GGA-PBEsol run on Sc₃In₂N₅ [R3̄m], +2% uniaxial strain parallel to [0001] finished: mean atomic volume = 11.9 Å³/atom
PBEsol+U run on MnO₂ [P4₂nm], +3% isotropic strain within the (001) plane finished: net spin moment = 0.00 μ_B/atom